Crystal, System, Method, Remark, NQCC C_Q for ¹⁷O [MHz]
amorphous-phase InGaZnO4, "O atom (bonded to 2 In, 1 Ga and 1 Zn; to 1 In, 1 Ga and 1 Zn without the defect; 2.60 Å from the defect) at an O vacancy holding two H (charge +2; as one H on metal and a hydroxyl; the missing O was bonded to 3 In and 1 Zn; nearest metals In at 2.0 Å, In at 2.3 Å, In at 2.4 Å, Zn at 2.4 Å and Zn at 3.0 Å)", HSE06 on r²SCAN geometries, "such values missed their lab check; a learned potential made the glass; the sign means little, as η is near 1", -2.53